At the GGA-PBE level, CoAuNi2Si4 (Pm) shows a DOS near EF (about ±0.2 eV) of 0.294 states/eV per atom.

At the GGA-PBE level, TiSiC2 (P6_3mc, no. 186) (+2.25% [1-100]/[0001] shear strain) shows a mean NN distance of 1.923 Å, a smallest first-neighbour distance of carbon of 1.885 Å and a distance from carbon to the furthest atom in its first coordination sphere of 2.122 Å.

At the GGA-PBEsol level, Pb3SSe2 (P-3m1, no. 164) shows an elastic stiffness coefficient c33 of 57.52 GPa, an elastic stiffness coefficient c44 of 29.99 GPa, a Poisson's ratio (Voigt–Reuss–Hill average) of 0.369, a polycrystalline longitudinal elastic wave velocity vl of 2.873 km s⁻¹, an aggregate shear-wave velocity VS of 1.310 km s⁻¹ and an elastic-constant Debye temperature TD of 150.9 K.

According to GGA-PBE, In4AlBN6 (P3m1, no. 156) (remark: doubtful: the gap is so narrow that the bands may be crossed or inverted) has a calculated E_gap of 0.13 eV.

According to rev-vdW-DF2, tetragonal rutile SnO2 has an energy relative to the C2/c phase of -336.2 meV atom⁻¹.

According to PET-OMAD-S (machine-learned potential), Na2TiMoO6 (R3) (+3% biaxial strain in the (0001) plane) has a volume per atom of 11.8 Å³/atom.

According to GGA-PBEsol, MoNbS4 (Cmmm) has a volume per atom of 18.8 Å³/atom.

According to DFT-LDA, L10 FeNi (P4/mmm, no. 123) has a magnetization M of 1.56 μB per atom. Experiment gives Fe0.5Ni0.5 (alloy, Fm-3m) a saturation moment per atom of 1.56 μB (single crystal, 300 K, disordered, volume magnetization).